Crystal & System & Theory & Remark & Result \\
\hline
CCH2CH2CO* + O* → CCHCH2CO* + OH* step on the (0001) surface of Ru & - & optB88-vdW//rev-vdW-DF2 & not checked against measurements & reaction energy relative to isolated adsorbed species, without coadsorbate interactions 0.75 eV \\
hydrogenated amorphous SiCN with 21 atomic percent hydrogen (simulated as Si46N32C26H28) & reaction Si-H + NH3 → Si-NH2 + H2 of one molecule with one Si-H bond, single typical site, bond length 1.49 Å, target Si coordination: 1 H, 1 N, 2 C, leaving H coordination: 1 Si & rev-vdW-DF2 on r²SCAN+rVV10 geometries & the same calculation in r2SCAN+rVV10 missed its lab check on reaction energies; the glass is a bond-switching model; other bonds change too; this glass's gap and easiest reactions may be those of defects & reaction energy (relative to the gas-phase molecule and pristine glass, by-product in the gas phase, negative if exothermic) -0.04 eV \\
surface reaction Al(N(CH3)2)_ads → Al_ads + N(CH3)2_ads on Al/Rh-terminated RhAl(110) & - & r²SCAN+rVV10//rev-vdW-DF2 & this method puts whole depositions too far uphill & reaction energy relative to isolated adsorbed species, without coadsorbate interactions 0.86 eV \\
bare Cu(110) surface & reaction [C4H9S]* + Hf(NMe2)4 → NMe2* + [C4H9S]Hf(NMe2)3 (Hf(NMe2)4 = tetrakis(dimethylamido)hafnium) at a full inhibitor layer of butanethiol (bound by BuSH → C4H9S* + ½ H2; 5.6 per nm²), less one molecule per cell,, lateral cell area: 1.08 nm² & optB88-vdW//r²SCAN+rVV10 & not checked against measurements; a surface atom is drawn up, over an unknown barrier & net reaction energy with reactants and products at infinite separation 1.92 eV \\